Crystal	Space group	Method	Result
rhombohedral SbSiTe3	R-3	the study of doping limits (r²SCAN+rVV10, against HSE06's band edges)	p-type doping limit above the valence-band top -0.54 eV
Ag2CdGeTe4	I-4	the study of doping limits (r²SCAN, against HSE06's band edges)	p-type doping limit above the valence-band top 0.03 eV; n-type doping limit below the conduction-band bottom 0.21 eV
spinel CuIn5S8	-	the study of doping limits (r²SCAN, against HSE06's band edges)	p-type doping limit above the valence-band top 0.56 eV; n-type doping limit below the conduction-band bottom -0.63 eV
Ba2Cu2ZrS5	C2/m	the study of doping limits (r²SCAN, against HSE06's band edges)	p-type doping limit above the valence-band top -0.44 eV; n-type doping limit below the conduction-band bottom -0.42 eV